First-principles data

- ZnBe₄Te₅ (I4̄m2): DFT (r2SCAN) E_f -0.47 eV per atom
- NbS (P4/nmm): hybrid DFT (HSE06) (remark: doubtful: it includes the strain energy of another functional's geometry) E_f -0.88 eV per atom
- ZrTiS4 (C2/m): DFT (LDA) E_f -1.49 eV per atom
- IrKSe₂ (P3̄m1): RPA@r2SCAN E_f -0.75 eV per atom
- CrW₄NbTiTa (R3̄m), R3̄m configuration, 100% heteroatomic pairs: r2SCAN+rVV10 E_f 0.06 eV per atom
- MnNi2In3 (P4/mmm): hybrid DFT (HSE06) E_f -0.13 eV per atom
- NbMn₂CaO₆ (P1): DFT-PBEsol E_f -2.29 eV per atom
- AlAgNiTa (F4̄3m): DFT (r2SCAN) E_f 0.02 eV per atom
- Hf4Pd2AgAu5 (I4mm), I4mm order with 50% unlike pairs: DFT (r2SCAN) E_f -0.68 eV per atom
- Y₄CGa₂ (I4/mmm): DFT-PBEsol E_f -0.49 eV per atom
- MnFe2Pd2Ni7 (Pmm2): DFT-PBEsol E_f -0.07 eV per atom
- Ga₄InHgTe₈ (P4̄2m): BEEF-vdW E_f -0.27 eV per atom
- Al₂In₂CaSrTe₈ (P422): DFT (r2SCAN) E_f -0.93 eV per atom
- Rb5AgAs2 (R-3m): DFT (r2SCAN) E_f -0.44 eV per atom
- OsPbF₆ (R3̄m): hybrid DFT (HSE06) E_f -2.03 eV per atom
- InCuPdHf (F4̄3m): SevenNet-0 (machine-learned potential) E_f -0.44 eV per atom